Computed values

formula, symmetry, functional, narrowing of HSE06's band gap by spin-orbit coupling [eV]
Sr3Sb2O, P-62m, HSE06 with spin-orbit coupling, 0.20
B3Be12C9GeN3Si8, #157, HSE06 with spin-orbit coupling, 0.02
Ba10CuB5N12, P42/mnm, HSE06 with spin-orbit coupling, 0.02
BeTe4Zn3, #31, HSE06 with spin-orbit coupling, 0.28
As7In8P, #216, HSE06 with spin-orbit coupling, 0.12
Bi8S3, #166, HSE06 with spin-orbit coupling, 0.00
AuGaTe2, #122, HSE06 with spin-orbit coupling, 0.24
BMg2ScTe, #123, HSE06 with spin-orbit coupling, 0.00